Crystal; Symmetry; Method; Result; measured
α-Sn2P2O7; P2_1/c, No. 14; r2SCAN; "density 4.02 g/cm3; energy above the convex hull of competing phases 16 meV/atom; cohesive energy of the solid 5.06 eV/atom"; Sn2P2O7 (amorphous): density 4.009 g/cm³ (288.6 K)
TiTaMo; I4mm, No. 107; r2SCAN; "density 10.75 g/cm3; energy above the convex hull of competing phases 65 meV/atom; cohesive energy of the solid 6.16 eV/atom; total density of states (TDOS) at EF 1.36 per eV per atom"; -
FeTa4S8; P6_3/mmc, No. 194; r2SCAN; "density 7.29 g/cm3; energy above the convex hull of competing phases -10 meV/atom; cohesive energy of the solid 5.80 eV/atom; total density of states (TDOS) at EF 0.37 per eV per atom"; -
HfCuSi2; P4/nmm, No. 129; r2SCAN; "density 8.23 g/cm3; energy above the convex hull of competing phases 9 meV/atom; cohesive energy of the solid 5.39 eV/atom; total density of states (TDOS) at EF 0.34 per eV per atom"; -
Ti8Nb2Os; C2/m, No. 12; r2SCAN; "density 6.79 g/cm3; energy above the convex hull of competing phases 30 meV/atom; cohesive energy of the solid 5.44 eV/atom; total density of states (TDOS) at EF 1.09 per eV per atom"; -
YCo2In; Pmma; r2SCAN; "density 7.35 g/cm3; energy above the convex hull of competing phases 23 meV/atom; cohesive energy of the solid 4.29 eV/atom; total density of states (TDOS) at EF 0.56 per eV per atom"; -
Fe7Co4Ga; P-1; r2SCAN; "density 8.27 g/cm3; energy above the convex hull of competing phases 53 meV/atom; cohesive energy of the solid 4.67 eV/atom; total density of states (TDOS) at EF 0.42 per eV per atom"; -
TlSe-type TlInS2; I4/mcm; r2SCAN+rVV10; "density 6.29 g/cm3; cohesive energy of the solid 3.47 eV/atom"; -
Sb8Te9; R-3m, No. 166; r2SCAN+rVV10; "density 6.37 g/cm3; energy above the convex hull of competing phases -2 meV/atom; cohesive energy of the solid 2.76 eV/atom; total density of states (TDOS) at EF 0.01 per eV per atom"; -
Ba3SbBO3; P6_3/mmc, No. 194; r2SCAN; "density 4.96 g/cm3; energy above the convex hull of competing phases -49 meV/atom; cohesive energy of the solid 5.46 eV/atom"; -
normal spinel CoGa2O4; -; r2SCAN+U; "density 5.98 g/cm3; energy above the convex hull of competing phases -50 meV/atom"; -
Mg2GeSiN4; Pc, No. 7; r2SCAN; "density 3.82 g/cm3; energy above the convex hull of competing phases 3 meV/atom; cohesive energy of the solid 4.94 eV/atom"; -